First-principles data

LDA gives the tetragonal Cs2MgI4 (100) surface (I4/mmm) (film thickness 14.5 Å) an electron affinity χ of 3.13 eV.
HSE gives the trigonal VWTaC3 (11-20) surface (P3m1) (film thickness 4.6 Å) a D(E) averaged from about 0.2 eV below to about 0.2 eV above EF of 0.350 states/eV per atom.
MACE-MPA-0 (machine-learned potential) gives the (101) surface of TiVZn4 (P4/mmm) (10.6 Å film) a surface energy per unit area of 1.42 J/m².
MACE-MPA-0 (machine-learned potential) predicts that Zn substituting for Pt in PtNiAl2 (I-4m2) (1 in 9) has a substitution energy E_sub of 1.63 eV.
r²SCAN predicts that orthorhombic W3MoGeSi7 (Imm2) has an a-axis lattice constant of 4.559 Å, a unit cell dimension b of 9.123 Å and a lattice parameter c of 7.851 Å.
r²SCAN gives rhombohedral Ti4MnSe8 (R-3m) (remark: doubtful) a D(E) averaged from about 0.4 eV below to about 0.4 eV above EF of 0.466 states/eV per atom and a near-EF spin polarization of -45.42 %.
HSE predicts that the rhombohedral NiAgCu2 (11-20) surface (R-3m) (film thickness 5.2 Å) has a D(E) averaged from about 0.2 eV below to about 0.2 eV above EF of 0.282 states/eV per atom, a near-EF spin polarization of -6.41 % and a maximum local spin moment of 1.008 Bohr magnetons.
GGA-PBEsol gives a molybdenum-on-aluminum substitution in zinc-blende aluminium nitride (1 of 16 replaced) (remark: doubtful: the moment doesn't fit the electron count, so bands are partly filled on this k-mesh) a total magnetic moment per cell of 2.778 Bohr magnetons and a maximum local spin moment of 1.302 Bohr magnetons.
r2SCAN+SOC predicts that a neutral molybdenum vacancy (site 3 of 3) in monoclinic Nb6Mo5Rh (C2/m) (24-site supercell) has a D(E) averaged from about 0.4 eV below to about 0.4 eV above EF of 0.647 states/eV per atom.
HSE gives a zirconium-on-scandium substitution (site 1 of 3) in rhombohedral Sc3MnS6 (R3) (1 of 9 replaced) a substitution energy E_sub of -0.79 eV.
HSE predicts that a film, in (100) orientation, of Ba2Ag (thickness ≈ 12 Å, Cd substituted for the outermost Ag) has a D(E) averaged from about 0.2 eV below to about 0.2 eV above EF of 0.976 states/eV per atom.
GGA-PBEsol predicts that the rhombohedral AgCu2Al4 (10-11) surface (R-3m) (film thickness 12.0 Å) has a calculated VBM–CBM gap of 0.00 eV.
GGA-PBEsol predicts that ScAgTe2 (P-3m1) has a second-order elastic constant C44 of 24.44 GPa, a Poisson's ratio νH in the Hill approximation of 0.337, a longitudinal sound velocity vl (polycrystalline) of 3.719 km/s, a shear sound speed (polycrystalline) of 1.846 km/s and a Debye temperature from elastic wave velocities of 210.8 K.
PBEsol+D3(BJ) gives the tetragonal Rb2SrSnTe4 (001) surface (I-42m) (film thickness 15.9 Å) (remark: doubtful: it includes the strain energy of another functional's geometry) a surface energy per unit area of 0.68 J/m².
r²SCAN predicts that tetragonal Sr3PbSb2O (I4mm) has a crystal density of 5.785 g cm⁻³, an average nearest-neighbor distance of 2.755 Å, an a-axis lattice constant of 4.952 Å, a lattice parameter c of 17.08 Å, a mean Sr NN distance of 2.499 Å and a mean Pb NN distance of 3.011 Å.
GGA-PBEsol gives YCuZn (P-62m) a bulk modulus B0 of 87 GPa.
PET-OMat-S (machine-learned potential) predicts that monoclinic Y2IrNi (P21/m) has a lowest ω_opt(Γ) (< 0 if imaginary) of 65.11 1/cm.
GGA-PBEsol predicts that a (100) film of Zr2Nb (about 8 Å thick, with Ta for the outermost Nb) has an average nearest-neighbor distance of 2.867 Å, a height difference Δz between the highest and lowest atoms of 6.539 Å and a substituent–host NN distance in the slab of 2.632 Å.
optB86b-vdW gives neutral copper in an interstitial position in trigonal SrSbAsO6 (P312) (27-site supercell) a calculated largest energy gap near the Fermi level of 1.644 eV and a calculated highest occupied to lowest unoccupied eigenvalue gap of 0.000 eV.
GW (G0W0@HSE06) predicts that a neutral chlorine vacancy in tetragonal SrClBr (P4/nmm) (24-site supercell) has a calculated largest energy gap near the Fermi level of 3.377 eV and a calculated highest occupied to lowest unoccupied eigenvalue gap of 2.159 eV.
r2SCAN-L predicts that Al substituting for Si in LaRh6Si3Sb (P-6m2) (1 in 9) (remark: doubtful: it includes the strain energy of another functional's geometry) has a substitution energy E_sub of -0.03 eV.
GGA-PBEsol gives hexagonal Y3MnAl3Ge2 (P-62m) (remark: not the ground state; without LO-TO splitting) a highest Γ-point phonon frequency of 313 1/cm.
r²SCAN predicts that In2GaP3 (P21) has an a-axis lattice constant of 5.766 Å, a unit cell dimension b of 5.745 Å and a lattice parameter c of 9.076 Å.
rVV10 predicts that orthorhombic ordered WSe0.5Te1.5 (Pmc21) has a lowest ω_opt(Γ) (< 0 if imaginary) of 20.24 1/cm.
r²SCAN predicts that Zn substituting for Ge in Zr3PdAl3Ge2 (P31m) (1 in 6) has a D(E) averaged from about 0.4 eV below to about 0.4 eV above EF of 0.598 states/eV per atom.
MACE-MPA-0 (machine-learned potential) predicts that orthorhombic Fe3Co2Pt4Ni (Pmm2) has an E_f of -0.14 eV per atom.
HSE predicts that the (110) surface of Sr2PtH6 (Cmce) (5.1 Å film) has an E_vac − E_VBM of 5.04 eV.
r2SCAN+SOC gives the (10-10) surface of Ta2RuN3 (P-62m) (13.3 Å film) a workfunction of 4.76 eV.
r²SCAN gives the (11-20) surface of La2AsSb (P63/mmc) (6.6 Å film) an electron affinity χ of 3.33 eV.
HSE predicts that an aluminum-on-gallium substitution in tetragonal digallium trisulfide (I41md) (1 of 16 replaced) has a substitution energy E_sub of -1.00 eV.
PET-OMat-S (machine-learned potential) gives the trigonal CoAu2AgIn (11-20) surface (P3m1) (film thickness 4.3 Å) (remark: doubtful: the cells may differ in a second way, such as a distortion that only some of them made, so their differences needn't come from the stated change) a surface energy per unit area of 0.66 J/m².
r²SCAN predicts that the trigonal Ga4NP3 (11-20) surface (P3m1) (film thickness 3.7 Å) has an electron affinity χ of 3.33 eV.